Computed values

crystal & space group & case & method & remark & result \\
\hline
MgZn$_{4}$S$_{5}$ & I-4, tetragonal & - & LDA & - & bulk elastic modulus 86 GPa \\
Sn$_{3}$S$_{2}$I$_{2}$ & C2/m, monoclinic & - & r2SCAN & doubtful & orientationally averaged electronic relative permittivity ε$_{r}$,∞ 8.669; directionally averaged long-wavelength refractive index 2.944 \\
Li$_{3}$AgCl$_{4}$ & R3m, rhombohedral & -1% biaxial strain in the (0001) plane & r2SCAN & without LO-TO splitting & highest phonon wavenumber at q = 0 (without LO–TO splitting) 426 cm-1 \\
La$_{2}$GaSi & Pmc2$_{1}$, orthorhombic & - & HSE06 & - & density of states N(E) averaged over approximately E$_{F}$ ± 0.2 eV 0.747 states/eV per atom \\
Zr$_{2}$Ti$_{2}$SnSb & I4mm, tetragonal & - & r2SCAN+SOC & - & formation enthalpy -0.62 eV/atom \\
GeV$_{2}$C$_{2}$Sn & P3m1, trigonal & - & r2SCAN & - & formation enthalpy 0.58 eV/atom \\
CaP$_{2}$ & P2$_{1}$/m, monoclinic & - & PBEsol & - & density 2.913 g/cc; average distance from each atom to its closest neighbor 2.476 Å; cell parameter a 4.062 Å; unit cell dimension b 3.597 Å; lattice parameter c 8.099 Å; conventional unit-cell parameter β 100.6 degrees \\
Sc$_{4}$LiMg & P-1, triclinic & - & r2SCAN & doubtful: the cells may differ in a second way, such as a distortion that only some of them made, so their differences needn't come from the stated change & average distance from each atom to its closest neighbor 2.995 Å; Mg–neighbour distance averaged over the 12 closest atoms 3.220 Å; Li–neighbour distance averaged over the 12 closest atoms 3.215 Å \\
PbHg$_{2}$MgTe$_{4}$ & I-4, tetragonal & - & DD-RSH-CAM+SOC & - & calculated E$_{g}$ (direct) 1.834 eV \\
Pb$_{2}$Si$_{3}$Ge$_{3}$ & Cm, monoclinic & - & PET-OMAD-S (machine-learned potential) & - & polycrystalline shear modulus in the Voigt-Reuss-Hill approximation 25.85 GPa; Young's modulus (Voigt–Reuss–Hill average) 66.99 GPa; ω$_{max}$(Γ) of the simulation cell 381.8 cm-1; energy of mixing ΔE$_{mix}$ (reference states: PbSi$_{3}$ and PbGe$_{3}$, both in space group C2/m) 11.19 meV atom⁻¹; ν$_{VRH}$ 0.296; longitudinal sound velocity v$_{l}$ (polycrystalline) 3.907 km s⁻¹ \\
MnPtBr$_{6}$ & R-3, rhombohedral & - & r2SCAN & - & ω$_{max}$(Γ) of the simulation cell 218.8 cm-1 \\
In$_{5}$Ga$_{2}$P$_{5}$As$_{2}$ & R3m, rhombohedral & at 3 GPa & r2SCAN & without LO-TO splitting & highest phonon wavenumber at q = 0 (without LO–TO splitting) 383 cm-1 \\
Ge$_{7}$Si$_{3}$ & R3m, rhombohedral & - & Tersoff (force field) & - & polycrystalline shear modulus in the Voigt-Reuss-Hill approximation 56.82 GPa; Young's modulus (Voigt–Reuss–Hill average) 138.4 GPa; C11 165.2 GPa; C12 44.44 GPa; C13 36.29 GPa; C33 172.5 GPa \\
In$_{2}$Ga$_{2}$S$_{5}$Se & C2, monoclinic & -1.5% uniaxial strain along [100] & r2SCAN & - & lowest ω$_{opt}$(Γ) (< 0 if imaginary) 58.53 cm-1 \\
TiAgCo4 & F-43m & - & r2SCAN & doubtful & net magnetic moment μ 0.95 μB per atom \\
AuCuZn4 & C2/m & - & HSE06 & - & calculated E$_{gap}$ 0.00 eV \\
Sc3AsS2 & Immm & - & SevenNet-0 (machine-learned potential) & - & average volume per atom 18.9 Å^3/atom \\
PdNi3Si4 & Amm2 & -1% biaxial strain in the (100) plane & PBEsol & - & resistivity ρ at 300 K 11.7 uOhm cm \\
SrNiRuGe2 & I-4m2 & - & r2SCAN & - & cell parameter a 4.078 Å; lattice parameter c 11.17 Å; density 7.022 g/cc; average distance from each atom to its closest neighbor 2.572 Å; shortest Ru nearest-neighbour distance 2.400 Å; maximum first-shell Ru–neighbour separation r$_{max}$ 2.400 Å \\
Hg2Zn3SSe4 & R3m & - & HSE06 & - & formation enthalpy -0.63 eV/atom \\
AsGaO$_{2}$S & P4mm, tetragonal & - & HSE06+D3 & - & calculated E$_{gap}$ 1.83 eV \\
Au$_{3}$Sn$_{4}$ & C2/m, monoclinic & - & PBEsol & - & average volume per atom 23.5 Å^3/atom \\
In$_{2}$Ga$_{2}$N$_{3}$As & Pmm2, orthorhombic & +2.4% biaxial strain in the (010) plane & PBEsol & - & average volume per atom 16.3 Å^3/atom \\
SiGe & Imm2, orthorhombic & - & optB88-vdW & doubtful: it includes the strain energy of another functional's geometry & formation enthalpy 0.03 eV/atom \\